InGaZnO4 with an amorphous structure, O atom (neighbours Ga at 1.93 Å (which has 5 O), Zn at 1.93 Å (5 O), Zn at 1.96 Å (3 O), In at 2.54 Å (6 O); 2.88 Å from the defect) at interstitial H (charge -1; as H on metal; nearest metals Zn at 1.6 Å, Zn at 1.7 Å, In at 3.2 Å, In at 3.2 Å and Ga at 3.3 Å) by HSE06 on r2SCAN geometries (remark: such values missed their lab check; a learned potential made the glass; usually not the lowest form at this charge; the sign means little, as η is near 1) -> C_Q(¹⁷O) 1.33 MHz, quadrupole asymmetry parameter η 0.98